With harmonic transition-state theory on RPBE//rev-vdW-DF2, we obtain for the reaction H2O* + O* → 2 OH* on Ni-terminated δ-Ni2Si(100) (axes b < a < c) precovered with 15.3 Si per nm² (1.05 nm² cell) a log10 of the reverse rate constant in s⁻¹ at 300 °C, per site at unit coverages of 9.3.

With rev-vdW-DF2, we obtain for the reaction RuCl4(g) + 2 [Al(CH3)2Cl]2(g) → Ru(s) + 4 Al(CH3)Cl2(g) + 4 CH3(g) (remark: this method missed its lab check, putting depositions too far uphill) an electronic reaction energy ΔEr of 3.77 eV, a Gibbs free energy change at 200 °C for gaseous reactants and products each at 1 bar of -0.38 eV, a Gibbs free energy change at 300 °C for gaseous reactants and products each at 1 bar of -1.14 eV and a Gibbs free energy change at 400 °C for gaseous reactants and products each at 1 bar of -1.90 eV.

With PBEsol on HSE06 geometries, we obtain for tantalum incorporated on the gallium sublattice in wurtzite GaN in #186 (charge +1, spin 1/2, about Cs symmetry, nucleus: Ta with 4 N at 1.98 to 2.05 Å, part of the defect and with the most spin) an atomic spin population (Voronoi partitioning) of 0.483 electrons.

With transition-state theory on HSE06-D3(BJ)//r2SCAN+rVV10 with a ωB97M-V cluster correction, we obtain for the reaction GeCl4(g) → GeCl3* + Cl* (dissociative adsorption) at the two atoms of one dimer (bare Ge and bare Ge) on 2×1-reconstructed Ge(001), otherwise Cl-terminated (slab model with a 2.56 nm² lateral cell) (remark: r2SCAN+rVV10 missed its lab check on barriers) a log10 of the reaction rate per free site in s⁻¹ from the gas at 1 Torr and 300 °C of 0.4, a log10 of the reaction rate per free site in s⁻¹ from the gas at 1 Torr and 400 °C of 0.6, a log10 of the reaction rate per free site in s⁻¹ from the gas at 1 Torr and 500 °C of 0.7, a log10 of the rate constant in s⁻¹ from the adsorbed state at 300 °C of 5.2, a log10 of the rate constant in s⁻¹ from the adsorbed state at 400 °C of 6.3 and a log10 of the rate constant in s⁻¹ from the adsorbed state at 500 °C of 7.0.

Calculations on the pre-reactive complex in the gas-phase insertion reaction of RhH(CO)4 with SiHCl to give Rh(SiH2Cl)(CO)4 (in the singlet electronic state) with ωB97X-D3(BJ) yield a scissile Rh–H bond distance of 1.57 Å, a Mayer bond order for the rhodium–hydrogen bond that undergoes cleavage in the reaction of 0.81, a Rh-Si bond distance (bond that forms during the reaction) of 2.78 Å, a Rh–Si Mayer BO (bond made in the reaction) of 0.37, a Si-H bond distance (bond that forms during the reaction) of 3.08 Å and a Si–H Mayer BO (bond made in the reaction) of 0.00.

Calculations on a Ga atom (bonded to 5 O at 1.83 to 2.28 Å) in amorphous indium gallium oxide with an atomic In:Ga ratio of 1:2 (defect-free, melt-quenched sample 6) with HSE06 on r2SCAN geometries (remark: such values missed their lab check; a learned potential made the glass) yield a ⁷¹Ga quadrupole coupling C_Q (eQV_zz/h) of 16.5 MHz.

Calculations on bismuth incorporated on the indium sublattice in zinc-blende InP (charge +2, atom: In with 4 P at 2.54 to 2.62 Å, 4.2 Å from the defect) with r²SCAN yield an In Bader charge q (ground state) of 0.82 e and a shift in the QTAIM atomic charge of In from its value in the defect-free crystal of 0.00 e.

Calculations on an O atom (bonded to 3 In and 1 Ga at 2.03 to 2.21 Å) in amorphous indium gallium oxide with an atomic In:Ga ratio of 3:1 (defect-free, melt-quenched sample 8) with HSE06 on r2SCAN geometries (remark: such values missed their lab check; a learned potential made the glass) yield a ¹⁷O quadrupole coupling C_Q (eQV_zz/h) of 2.35 MHz.

Calculations on the reaction Rh(C2H4)2(Cp)* → Rh(C2H4)2* + (Cp)* on Rh(211) precovered with 11.2 H per nm² (slab area 1.78 × 10⁻¹⁴ cm² per cell) with optB88-vdW//rev-vdW-DF2 (remark: the same calculation in rev-vdW-DF2 missed its lab check on clean surfaces' barriers; no saddle, as the path falls straight to the products) yield a maximum energy along the proposed reaction path, relative to the gas-phase reactant of -1.87 eV.

Calculations on one N2 molecule in vitreous GeSe2 (static, min.-energy site, 1 cell, d(center–nearest atom) = 3.5 Å in pristine glass, min. contact d(N···Se) = 3.53 Å) with r2SCAN+rVV10 (remark: a learned potential made the glass) yield a Bader charge q_mol of the molecule of -0.04 e, a guest molecule bond length of 1.113 Å, a maximum host-atom displacement of 0.13 Å and a strain energy E_strain of the host glass of 0.01 eV.

Calculations on Al(N(CH3)2)2(Me-amd) adsorbed on Al-terminated NiAl(100) (Me-amd: N,N'-dimethylacetamidinate) with r2SCAN+rVV10//rev-vdW-DF2 (remark: the same calculation in rev-vdW-DF2 missed its lab check on binding energies) yield a harmonic ΔG_ads at 200 °C, 10 Pa of -2.49 eV, a harmonic ΔG_ads at 300 °C, 10 Pa of -2.10 eV and a harmonic ΔG_ads at 400 °C, 10 Pa of -1.72 eV.

Calculations on an ordered monolayer of the phosphonic acid C10H6F17O3P (R-PO(OH)2 → RPO3* + H2, R = 1H,1H,2H,2H-perfluorodecyl) on clean Ag(111) single-crystal surface (2.32 molecules/nm², 1 per cell) with rev-vdW-DF2 (remark: this kind of calculation missed its lab check) yield a SAM thickness (uncoated surface's top atom to molecules' top atom, H atoms excluded) of 11.4 Å.